## (100) Co<sub>5</sub>Fe<sub>2</sub>Ge surface (Pbam, no. 55), film thickness 12.2 Å
PBEsol results
mean distance to the nearest neighbour: 2.359 Å
distance between the film's outermost nuclei: 11.41 Å
shortest distance between two atoms: 2.297 Å

## Hf<sub>2</sub>Se<sub>4</sub>Te<sub>2</sub>Zr (Cm, no. 8), 2D sheet, N = 2 layers
HSE06+D3 results
mean distance to the nearest neighbour: 2.705 Å
height between the outermost atoms: 9.951 Å
mean spacing of the layers: 6.577 Å

## Sc5Bi4Se, (001) film, about 15 Å thick (on the ordered crystal's own axes), with In for the outermost Bi
PBEsol results
mean distance to the nearest neighbour: 2.810 Å
height between the outermost atoms: 12.54 Å
distance from a replaced site to the nearest atom of the rest of the film: 2.981 Å

## (11-20) AlAuNb surface (P6<sub>3</sub>/mmc, no. 194), film thickness 4.4 Å
r2SCAN results
mean distance to the nearest neighbour: 2.804 Å
distance between the film's outermost nuclei: 2.684 Å
shortest distance between two atoms: 2.786 Å

## (110) AuZr<sub>3</sub> surface (P4/mmm, no. 123), film thickness 6.8 Å
r2SCAN results
mean distance to the nearest neighbour: 2.950 Å
distance between the film's outermost nuclei: 4.540 Å
shortest distance between two atoms: 2.879 Å

## (100) Ga<sub>4</sub>LaSc<sub>2</sub> surface (Immm, no. 71), film thickness 6.1 Å
r2SCAN results
mean distance to the nearest neighbour: 2.671 Å
distance between the film's outermost nuclei: 4.257 Å
shortest distance between two atoms: 2.380 Å

## (110) NiZn<sub>3</sub>Zr<sub>4</sub> surface (P4/mmm, no. 123), film thickness 11.5 Å
r2SCAN results
mean distance to the nearest neighbour: 2.759 Å
distance between the film's outermost nuclei: 9.408 Å
shortest distance between two atoms: 2.542 Å

## Y4RhNi (C2/c), (001) surface, 10.1 Å film
r2SCAN results
mean distance to the nearest neighbour: 2.699 Å
distance between the film's outermost nuclei: 8.652 Å
shortest distance between two atoms: 2.576 Å

## (10-10) Pt<sub>7</sub>Rh<sub>2</sub> surface (P-31m, no. 162), film thickness 16.5 Å
r2SCAN results
mean distance to the nearest neighbour: 2.688 Å
distance between the film's outermost nuclei: 14.98 Å
shortest distance between two atoms: 2.574 Å

## (10-10) rhombohedral BaBiO<sub>3</sub> surface, film thickness 5.3 Å
r2SCAN results
mean distance to the nearest neighbour: 2.181 Å
distance between the film's outermost nuclei: 4.281 Å
shortest distance between two atoms: 2.003 Å

## (001) O<sub>4</sub>SiTi surface (P-42<sub>1</sub>m, no. 113), film thickness 17.1 Å
HSE06 results
mean distance to the nearest neighbour: 1.785 Å
distance between the film's outermost nuclei: 15.40 Å
shortest distance between two atoms: 1.721 Å

## (101) Ge<sub>3</sub>NbTi<sub>4</sub> surface (I4/mcm, no. 140), film thickness 9.0 Å
r2SCAN results
mean distance to the nearest neighbour: 2.608 Å
distance between the film's outermost nuclei: 7.797 Å
shortest distance between two atoms: 2.557 Å

## (110) Pt<sub>5</sub>Zn<sub>4</sub>Zr surface (P4/mmm, no. 123), film thickness 6.1 Å
r2SCAN results
mean distance to the nearest neighbour: 2.648 Å
distance between the film's outermost nuclei: 4.959 Å
shortest distance between two atoms: 2.569 Å

## C<sub>3</sub>Ge<sub>2</sub>Si<sub>4</sub>Sn (Imm2, no. 44), 2D sheet, N = 2 layers
r2SCAN+rVV10 results
mean distance to the nearest neighbour: 2.025 Å
height between the outermost atoms: 28.12 Å
mean spacing of the layers: 15.94 Å

## (100) Ag<sub>2</sub>BaS<sub>2</sub>Se<sub>2</sub>Sn surface (C2, no. 5), film thickness 8.2 Å
HSE06 results
mean distance to the nearest neighbour: 2.558 Å
distance between the film's outermost nuclei: 7.294 Å
shortest distance between two atoms: 2.391 Å

## Fe4Co3 (R-3m), (0001) surface, 5.7 Å film
r2SCAN results
mean distance to the nearest neighbour: 2.367 Å
distance between the film's outermost nuclei: 4.666 Å
shortest distance between two atoms: 2.333 Å